First-principles data

## gaseous NiHCl2I
r2SCAN-D4//ωB97X-D3(BJ) results
remark: spin-contaminated; a species has a lower, rearranged form
singlet–triplet gap (ET − ES): -0.2 kJ mol⁻¹

## gaseous RhO(CH2CHCH2)(CO)2
PBE0-D3(BJ)//ωB97X-D3(BJ) results
remark: a species has a lower, rearranged form
singlet–triplet gap (ET − ES): 24.3 kJ mol⁻¹

## gaseous Ru(SiClF2)Cl3
PW6B95-D3(BJ)//ωB97X-D3(BJ) results
singlet–triplet gap (ET − ES): 4.0 kJ mol⁻¹